Computed values

TaSi₂ (tantalum disilicide) (I4/mmm), (101) face, 9.1 Å film | DFT (LDA) | near-Fermi-level density of states (DOS, window half-width ≈ 0.2 eV): 0.515 states/eV per atom
NiCoIrSi₆ (100) surface (Imm2), 5.7 Å film | DFT-PBE | near-Fermi-level density of states (DOS, window half-width ≈ 0.2 eV): 0.419 states/eV per atom
monoclinic cobalt monogermanide (C2/m) | DFT-PBEsol | near-Fermi-level density of states (DOS, window half-width ≈ 0.2 eV): 0.551 states/eV per atom
FeLaSi (100) surface (P4/nmm), 6.1 Å film | DFT-r2SCAN (remark: doubtful) | near-Fermi-level density of states (DOS, window half-width ≈ 0.2 eV): 1.109 states/eV per atom
RuO₂ (ruthenium oxide) (P4₂/mnm), (001) face, 4.6 Å film | DFT-PBEsol | near-Fermi-level density of states (DOS, window half-width ≈ 0.2 eV): 0.673 states/eV per atom
CoFeB₂ (Pmn2₁) | DFT-PBE | near-Fermi-level density of states (DOS, window half-width ≈ 0.2 eV): 0.584 states/eV per atom | degree of spin polarisation around E_F: -69.10 % | highest spin magnetic moment among all atomic sites: 1.259 μ_B
ε-tantalum mononitride (101̄0) surface (P6̄2m), 16.6 Å film | DFT-PBE | near-Fermi-level density of states (DOS, window half-width ≈ 0.2 eV): 0.250 states/eV per atom
NiFeB₂ (010) surface (Pmn2₁), 15.3 Å film | DFT-PBE (remark: doubtful) | near-Fermi-level density of states (DOS, window half-width ≈ 0.2 eV): 0.519 states/eV per atom
Ru2Al3, (001) film, about 7 Å thick, with Cu for the outermost Al | DFT-r2SCAN | near-Fermi-level density of states (DOS, window half-width ≈ 0.2 eV): 1.048 states/eV per atom
RuTiO₄ (100) surface (Cmmm), 6.5 Å film | PBEsol+U | near-Fermi-level density of states (DOS, window half-width ≈ 0.2 eV): 0.691 states/eV per atom | degree of spin polarisation around E_F: -6.64 % | highest spin magnetic moment among all atomic sites: 0.268 μ_B
Sr₂LiGe₃ (010) surface (Pnnm), 5.9 Å film | DFT-PBE | near-Fermi-level density of states (DOS, window half-width ≈ 0.2 eV): 0.167 states/eV per atom
CSi3 (R3m), (11-20) surface, 8.5 Å film | DFT-PBE | near-Fermi-level density of states (DOS, window half-width ≈ 0.2 eV): 0.285 states/eV per atom